Simulation summary

With LAK, we obtain for La2Te5 (Cmcm, #63) (at the r2SCAN equilibrium geometry, lattice constants ordered a < c < b) (remark: without dispersion, so weakly bound layers or chains may lie too far apart) a (ρ₀λ)_a, constant mean free path of 16.7 ×10⁻¹⁶ Ω m², a (ρ₀λ)_b, constant mean free path of 214000 ×10⁻¹⁶ Ω m², a product of bulk resistivity and electron mean free path for current along c, with constant mean free path of 16.7 ×10⁻¹⁶ Ω m² and a product of bulk resistivity and electron mean free path ρ0λ (constant λ, conductivity averaged over directions) of 25.1 ×10⁻¹⁶ Ω m².
With DFT (PBEsol), we obtain for the band of the Sb-H stretch of SbH2 bonded to Si (2 modes per cell) at the reacting site after the step SbH3(g) → SbH2* + H* (at two bonded surface atoms (bare Si and bare Si)) on otherwise H-covered Si(110) (1.3 nm² cell) (remark: the product may have lower forms) an intensity-weighted ⟨ν̃_harm⟩ of 1863 cm-1.
With RPBE at r²SCAN's lattice, we obtain for a substitutional Sr impurity at the Hf site complexed with a substitutional C impurity at the O site (Sr_Hf–C_O) in monoclinic HfO2 (P2_1/c, #14) (charge +4, at a 3-fold site of O, C1 symmetry, local vibrational mode: the highest of 4, mainly a stretch of O-C) (remark: its lab check passed, but had no case like this) a harmonic vibrational wavenumber of 1456 cm-1.
Calculations on a substitutional As impurity at the Al site (As_Al) in zinc-blende AlP (F-43m, #216) (defect charge of +2) with DFT (PBEsol) yield an As-P bond length (4 nearest P atoms) of 2.36 Å and an As–P bond-stretching stiffness for each of the 4 P atoms closest to As of 5.8 eV/Å².
With r²SCAN on r²SCAN+rVV10 geometries, we obtain for the reaction Si-Si + NH3 → Si-NH2 + H-Si of one molecule with one Si-Si bond in glassy SiO_x at x = 1.5 (Si44O66 structural model) (minimum over the sampled bonds of this type) (remark: the same calculation in r2SCAN+rVV10 missed its lab check on reaction energies; the glass is a bond-switching model) a ΔE_rxn (vs. free molecule + empty glass, negative = favourable) of -1.42 eV.
With scalar-relativistic ωB97M-V, we obtain for an isolated pair of neutral Br and Sb atoms (lowest electronic state found, relative to the separate atoms) (remark: not checked against measurements) an energy relative to the separated atoms at R = 1.3 Å of 62.39 eV, an energy relative to the separated atoms at R = 1.4 Å of 41.61 eV, an energy relative to the separated atoms at R = 1.5 Å of 27.20 eV, an energy relative to the separated atoms at R = 1.6 Å of 17.18 eV, an energy relative to the separated atoms at R = 1.8 Å of 5.532 eV and an energy relative to the separated atoms at R = 2 Å of 0.216 eV.
With r²SCAN+rVV10, we obtain for NH3 on β-Si3N4(0001) with 6.0 F and 6.0 NH per nm² (molecular adsorption, coverage 0.67 nm⁻²) a d_min(N_ads···H_surf), nonbonded of 2.48 Å and a maximum change in N–H bond length upon adsorption of 0.001 Å.
Calculations on the initial uptake of bis(acetylacetonato)dioxomolybdenum with no inhibitor on amorphous MoO3 with 4.1 OH per nm² (a model of molybdenum's native oxide) versus amorphous Si3N4 with 4.3 NH2 and 4.3 NH per nm² (precursor partial pressure 10 Pa) with transition-state theory on HSE06-D3(BJ)//r²SCAN+rVV10 (no better than guessing on published processes) (remark: r2SCAN+rVV10 missed its lab check on sticking probabilities; first steps on ideal surfaces, not a film's selectivity; one patch of a glass that a learned potential made; the limits are for a further step that takes 1 s or no time; the slab has a lower form; this approach missed its lab check on selectivity; uptake on Si3N4 may be too low; uptake on oxidised Mo is rough) yield a lower limit of the base-10 logarithm of the rate of uptake on oxidised Mo relative to that on Si3N4 at 150 °C of -7.4, a lower limit of the base-10 logarithm of the rate of uptake on oxidised Mo relative to that on Si3N4 at 250 °C of -7.2, a lower limit of the base-10 logarithm of the rate of uptake on oxidised Mo relative to that on Si3N4 at 350 °C of -6.4, an upper limit of the base-10 logarithm of the uptake rate on oxidised molybdenum relative to Si3N4 at 150 °C of 0.0, an upper limit of the base-10 logarithm of the uptake rate on oxidised molybdenum relative to Si3N4 at 250 °C of 0.4 and an upper limit of the base-10 logarithm of the uptake rate on oxidised molybdenum relative to Si3N4 at 350 °C of -2.3.